| Crystal | Case | Functional | Remark | Result |
|---|---|---|---|---|
| gaseous CoMe(CO) | name: carbonyl(methyl)cobalt | binary-encounter-Bethe (BEB) theory on Hartree-Fock orbitals with an ωB97M-V threshold | not checked against measurements | total electron ionization cross section at 10 eV 0.153 Å²; total electron ionization cross section at 12 eV 0.578 Å²; total electron ionization cross section at 15 eV 1.38 Å²; total electron ionization cross section at 20 eV 2.97 Å² |
| gaseous Zr(allyl)Cl3 | name: (allyl)trichlorozirconium | binary-encounter-Bethe (BEB) theory on G0W0 levels//ωB97X-D3(BJ) | not checked against measurements | total electron ionization cross section at 10 eV 0.121 Å²; total electron ionization cross section at 12 eV 0.585 Å²; total electron ionization cross section at 15 eV 3.57 Å²; total electron ionization cross section at 20 eV 8.93 Å²; total electron ionization cross section at 30 eV 16.1 Å²; total electron ionization cross section at 50 eV 21.5 Å² |
| gaseous Te(OH)(OEt) | name: ethoxo(hydroxo)tellurium | binary-encounter-Bethe (BEB) theory on G0W0 levels//ωB97X-D3(BJ) | not checked against measurements | total electron ionization cross section at 10 eV 0.492 Å²; total electron ionization cross section at 12 eV 1.19 Å²; total electron ionization cross section at 15 eV 2.76 Å²; total electron ionization cross section at 20 eV 5.89 Å²; total electron ionization cross section at 30 eV 10.4 Å²; total electron ionization cross section at 50 eV 14.0 Å² |
| gaseous WCl5(thf) | name: pentachloro(tetrahydrofuran)tungsten | binary-encounter-Bethe (BEB) theory on Hartree-Fock orbitals with an ωB97M-V threshold | not checked against measurements; its ionization threshold is unsure | total electron ionization cross section at 10 eV 0.151 Å²; total electron ionization cross section at 12 eV 0.416 Å²; total electron ionization cross section at 15 eV 2.97 Å²; total electron ionization cross section at 20 eV 9.64 Å²; total electron ionization cross section at 30 eV 19.3 Å²; total electron ionization cross section at 50 eV 27.7 Å² |
| gaseous SiCl(OH)2 | name: chlorodihydroxosilicon | binary-encounter-Bethe (BEB) theory on G0W0 levels//ωB97X-D3(BJ) | not checked against measurements | total electron ionization cross section at 10 eV 0.106 Å²; total electron ionization cross section at 12 eV 0.294 Å²; total electron ionization cross section at 15 eV 1.25 Å²; total electron ionization cross section at 20 eV 3.40 Å²; total electron ionization cross section at 30 eV 6.58 Å²; total electron ionization cross section at 50 eV 9.36 Å² |
| gaseous HfCp2Br2 | name: dibromobis(cyclopentadienyl)hafnium | binary-encounter-Bethe (BEB) theory on G0W0 levels//ωB97X-D3(BJ) | not checked against measurements | total electron ionization cross section at 10 eV 0.684 Å²; total electron ionization cross section at 12 eV 3.45 Å²; total electron ionization cross section at 15 eV 8.44 Å²; total electron ionization cross section at 20 eV 16.8 Å²; total electron ionization cross section at 30 eV 28.0 Å²; total electron ionization cross section at 50 eV 36.1 Å² |
| gaseous GeCl2(SMe2) | name: dichloro(dimethyl sulfide)germanium | binary-encounter-Bethe (BEB) theory on G0W0 levels//ωB97X-D3(BJ) | not checked against measurements | total electron ionization cross section at 10 eV 0.206 Å²; total electron ionization cross section at 12 eV 1.25 Å²; total electron ionization cross section at 15 eV 4.14 Å²; total electron ionization cross section at 20 eV 9.20 Å²; total electron ionization cross section at 30 eV 15.9 Å²; total electron ionization cross section at 50 eV 20.7 Å² |
| gaseous SnMe3(tBu) | name: (tert-butyl)trimethyltin | binary-encounter-Bethe (BEB) theory on G0W0 levels//ωB97X-D3(BJ) | not checked against measurements | total electron ionization cross section at 10 eV 0.210 Å²; total electron ionization cross section at 12 eV 1.22 Å²; total electron ionization cross section at 15 eV 3.91 Å²; total electron ionization cross section at 20 eV 10.3 Å²; total electron ionization cross section at 30 eV 18.9 Å²; total electron ionization cross section at 50 eV 25.3 Å² |
| gaseous WOCl4(PMe3) | name: tetrachlorooxo(trimethylphosphine)tungsten | binary-encounter-Bethe (BEB) theory on G0W0 levels//ωB97X-D3(BJ) | not checked against measurements | total electron ionization cross section at 10 eV 0.0176 Å²; total electron ionization cross section at 12 eV 1.11 Å²; total electron ionization cross section at 15 eV 4.92 Å²; total electron ionization cross section at 20 eV 12.9 Å²; total electron ionization cross section at 30 eV 23.7 Å²; total electron ionization cross section at 50 eV 32.0 Å² |
| gaseous AlBr | name: aluminium monobromide | binary-encounter-Bethe (BEB) theory on G0W0 levels//ωB97X-D3(BJ) | not checked against measurements | total electron ionization cross section at 10 eV 0.227 Å²; total electron ionization cross section at 12 eV 1.09 Å²; total electron ionization cross section at 15 eV 2.78 Å²; total electron ionization cross section at 20 eV 4.99 Å²; total electron ionization cross section at 30 eV 7.24 Å²; total electron ionization cross section at 50 eV 8.30 Å² |
| gaseous BCl2(NEt2) | name: dichloro(diethylamino)borane | binary-encounter-Bethe (BEB) theory on G0W0 levels//ωB97X-D3(BJ) | not checked against measurements | total electron ionization cross section at 10 eV 0.0399 Å²; total electron ionization cross section at 12 eV 0.416 Å²; total electron ionization cross section at 15 eV 2.54 Å²; total electron ionization cross section at 20 eV 7.64 Å²; total electron ionization cross section at 30 eV 15.0 Å²; total electron ionization cross section at 50 eV 21.0 Å² |
| gaseous AlMe2(OPh) | name: dimethyl(phenoxo)aluminium | binary-encounter-Bethe (BEB) theory on G0W0 levels//ωB97X-D3(BJ) | not checked against measurements | total electron ionization cross section at 10 eV 0.456 Å²; total electron ionization cross section at 12 eV 1.46 Å²; total electron ionization cross section at 15 eV 4.11 Å²; total electron ionization cross section at 20 eV 9.71 Å²; total electron ionization cross section at 30 eV 17.7 Å²; total electron ionization cross section at 50 eV 24.0 Å² |
| gaseous SiCl2(SH) | name: dichloro(sulfanyl)silicon | binary-encounter-Bethe (BEB) theory on G0W0 levels//ωB97X-D3(BJ) | not checked against measurements | total electron ionization cross section at 10 eV 0.131 Å²; total electron ionization cross section at 12 eV 0.554 Å²; total electron ionization cross section at 15 eV 2.37 Å²; total electron ionization cross section at 20 eV 5.94 Å²; total electron ionization cross section at 30 eV 10.5 Å²; total electron ionization cross section at 50 eV 13.7 Å² |
| gaseous GeH2Et | name: ethyldihydridogermanium | binary-encounter-Bethe (BEB) theory on G0W0 levels//ωB97X-D3(BJ) | not checked against measurements | total electron ionization cross section at 10 eV 0.303 Å²; total electron ionization cross section at 12 eV 0.756 Å²; total electron ionization cross section at 15 eV 2.12 Å²; total electron ionization cross section at 20 eV 4.73 Å²; total electron ionization cross section at 30 eV 8.24 Å²; total electron ionization cross section at 50 eV 10.6 Å² |
| gaseous SiCpMe3 | name: (cyclopentadienyl)trimethylsilane | binary-encounter-Bethe (BEB) theory on G0W0 levels//ωB97X-D3(BJ) | not checked against measurements | total electron ionization cross section at 10 eV 0.426 Å²; total electron ionization cross section at 12 eV 1.41 Å²; total electron ionization cross section at 15 eV 4.13 Å²; total electron ionization cross section at 20 eV 10.0 Å²; total electron ionization cross section at 30 eV 18.3 Å²; total electron ionization cross section at 50 eV 24.6 Å² |
| gaseous CuCl(C2Me2) | name: (2-butyne)chlorocopper | binary-encounter-Bethe (BEB) theory on Hartree-Fock orbitals with an ωB97M-V threshold | not checked against measurements; its ionization threshold is unsure | total electron ionization cross section at 10 eV 0.148 Å²; total electron ionization cross section at 12 eV 0.819 Å²; total electron ionization cross section at 15 eV 2.20 Å² |
| gaseous GeMeI3 | name: triiodo(methyl)germane | binary-encounter-Bethe (BEB) theory on G0W0 levels//ωB97X-D3(BJ) | not checked against measurements | total electron ionization cross section at 10 eV 0.196 Å²; total electron ionization cross section at 12 eV 2.55 Å²; total electron ionization cross section at 15 eV 6.87 Å²; total electron ionization cross section at 20 eV 12.7 Å²; total electron ionization cross section at 30 eV 19.5 Å²; total electron ionization cross section at 50 eV 23.2 Å² |
| gaseous GeMeCl2 | name: dichloro(methyl)germanium | binary-encounter-Bethe (BEB) theory on G0W0 levels//ωB97X-D3(BJ) | not checked against measurements | total electron ionization cross section at 10 eV 0.104 Å²; total electron ionization cross section at 12 eV 0.418 Å²; total electron ionization cross section at 15 eV 2.17 Å²; total electron ionization cross section at 20 eV 5.55 Å²; total electron ionization cross section at 30 eV 9.97 Å²; total electron ionization cross section at 50 eV 13.2 Å² |
| gaseous AsHMe2 | name: dimethylarsine | binary-encounter-Bethe (BEB) theory on G0W0 levels//ωB97X-D3(BJ) | not checked against measurements | total electron ionization cross section at 10 eV 0.184 Å²; total electron ionization cross section at 12 eV 0.714 Å²; total electron ionization cross section at 15 eV 2.04 Å²; total electron ionization cross section at 20 eV 4.77 Å²; total electron ionization cross section at 30 eV 8.41 Å²; total electron ionization cross section at 50 eV 10.9 Å² |
| gaseous GaMe2Br | name: bromodimethylgallium | binary-encounter-Bethe (BEB) theory on G0W0 levels//ωB97X-D3(BJ) | not checked against measurements | total electron ionization cross section at 10 eV 0.0158 Å²; total electron ionization cross section at 12 eV 0.784 Å²; total electron ionization cross section at 15 eV 2.50 Å²; total electron ionization cross section at 20 eV 5.89 Å²; total electron ionization cross section at 30 eV 10.2 Å²; total electron ionization cross section at 50 eV 13.4 Å² |
| gaseous H2Se | name: hydrogen selenide | binary-encounter-Bethe (BEB) theory on G0W0 levels//ωB97X-D3(BJ) | not checked against measurements | total electron ionization cross section at 10 eV 0.0699 Å²; total electron ionization cross section at 12 eV 0.503 Å²; total electron ionization cross section at 15 eV 1.30 Å²; total electron ionization cross section at 20 eV 2.70 Å²; total electron ionization cross section at 30 eV 4.34 Å²; total electron ionization cross section at 50 eV 5.30 Å² |
| gaseous GeMe3(vinyl) | name: trimethyl(vinyl)germane | binary-encounter-Bethe (BEB) theory on G0W0 levels//ωB97X-D3(BJ) | not checked against measurements | total electron ionization cross section at 10 eV 0.0247 Å²; total electron ionization cross section at 12 eV 0.821 Å²; total electron ionization cross section at 15 eV 2.77 Å²; total electron ionization cross section at 20 eV 7.26 Å²; total electron ionization cross section at 30 eV 13.5 Å²; total electron ionization cross section at 50 eV 18.1 Å² |
| gaseous AlBr3(NCMe) | name: (acetonitrile)tribromoaluminium | binary-encounter-Bethe (BEB) theory on G0W0 levels//ωB97X-D3(BJ) | not checked against measurements | total electron ionization cross section at 10 eV 0.0276 Å²; total electron ionization cross section at 12 eV 1.73 Å²; total electron ionization cross section at 15 eV 5.38 Å²; total electron ionization cross section at 20 eV 10.7 Å²; total electron ionization cross section at 30 eV 17.5 Å²; total electron ionization cross section at 50 eV 22.1 Å² |
| gaseous TiPh(OMe)3 | name: trimethoxo(phenyl)titanium | binary-encounter-Bethe (BEB) theory on G0W0 levels//ωB97X-D3(BJ) | not checked against measurements | total electron ionization cross section at 10 eV 0.576 Å²; total electron ionization cross section at 12 eV 2.13 Å²; total electron ionization cross section at 15 eV 5.55 Å²; total electron ionization cross section at 20 eV 12.6 Å²; total electron ionization cross section at 30 eV 22.8 Å²; total electron ionization cross section at 50 eV 31.3 Å² |
| gaseous BCl3(PMe3) | name: trichloro(trimethylphosphine)boron | binary-encounter-Bethe (BEB) theory on G0W0 levels//ωB97X-D3(BJ) | not checked against measurements | total electron ionization cross section at 10 eV 0.00402 Å²; total electron ionization cross section at 12 eV 1.01 Å²; total electron ionization cross section at 15 eV 3.89 Å²; total electron ionization cross section at 20 eV 9.91 Å²; total electron ionization cross section at 30 eV 18.3 Å²; total electron ionization cross section at 50 eV 24.7 Å² |
| gaseous FeS | name: iron monosulfide | binary-encounter-Bethe (BEB) theory on G0W0 levels//ωB97X-D3(BJ) | not checked against measurements | total electron ionization cross section at 10 eV 0.662 Å²; total electron ionization cross section at 12 eV 1.74 Å²; total electron ionization cross section at 15 eV 3.25 Å²; total electron ionization cross section at 20 eV 5.14 Å²; total electron ionization cross section at 30 eV 7.43 Å²; total electron ionization cross section at 50 eV 8.92 Å² |
| gaseous HOI | name: hypoiodous acid | binary-encounter-Bethe (BEB) theory on G0W0 levels//ωB97X-D3(BJ) | not checked against measurements | total electron ionization cross section at 10 eV 0.0208 Å²; total electron ionization cross section at 12 eV 0.601 Å²; total electron ionization cross section at 15 eV 1.62 Å²; total electron ionization cross section at 20 eV 3.24 Å²; total electron ionization cross section at 30 eV 5.36 Å²; total electron ionization cross section at 50 eV 6.90 Å² |
| gaseous Ir(allyl)(CO)3 | name: (allyl)tricarbonyliridium | binary-encounter-Bethe (BEB) theory on G0W0 levels//ωB97X-D3(BJ) | not checked against measurements | total electron ionization cross section at 10 eV 0.527 Å²; total electron ionization cross section at 12 eV 1.70 Å²; total electron ionization cross section at 15 eV 3.73 Å²; total electron ionization cross section at 20 eV 8.30 Å²; total electron ionization cross section at 30 eV 15.6 Å²; total electron ionization cross section at 50 eV 21.8 Å² |
| gaseous YCp2Br | name: bromobis(cyclopentadienyl)yttrium | binary-encounter-Bethe (BEB) theory on Hartree-Fock orbitals with an ωB97M-V threshold | not checked against measurements | total electron ionization cross section at 10 eV 0.605 Å²; total electron ionization cross section at 12 eV 2.76 Å²; total electron ionization cross section at 15 eV 6.08 Å²; total electron ionization cross section at 20 eV 12.3 Å²; total electron ionization cross section at 30 eV 20.9 Å²; total electron ionization cross section at 50 eV 27.9 Å² |
| gaseous BMe2(CH2Ph) | name: (benzyl)dimethylborane | binary-encounter-Bethe (BEB) theory on Hartree-Fock orbitals with an ωB97M-V threshold | not checked against measurements | total electron ionization cross section at 10 eV 0.482 Å²; total electron ionization cross section at 12 eV 1.26 Å²; total electron ionization cross section at 15 eV 3.19 Å²; total electron ionization cross section at 20 eV 8.05 Å²; total electron ionization cross section at 30 eV 15.3 Å²; total electron ionization cross section at 50 eV 21.5 Å² |
| gaseous SbMe2(OSiMe3) | name: dimethyl(trimethylsiloxo)antimony | binary-encounter-Bethe (BEB) theory on G0W0 levels//ωB97X-D3(BJ) | not checked against measurements | total electron ionization cross section at 10 eV 0.270 Å²; total electron ionization cross section at 12 eV 1.24 Å²; total electron ionization cross section at 15 eV 3.95 Å²; total electron ionization cross section at 20 eV 10.2 Å²; total electron ionization cross section at 30 eV 18.7 Å²; total electron ionization cross section at 50 eV 25.0 Å² |
| gaseous V(NtBu)Br3 | name: tribromo(tert-butylimido)vanadium | binary-encounter-Bethe (BEB) theory on G0W0 levels//ωB97X-D3(BJ) | not checked against measurements | total electron ionization cross section at 10 eV 0.0243 Å²; total electron ionization cross section at 12 eV 1.28 Å²; total electron ionization cross section at 15 eV 5.31 Å²; total electron ionization cross section at 20 eV 12.3 Å²; total electron ionization cross section at 30 eV 21.4 Å²; total electron ionization cross section at 50 eV 28.4 Å² |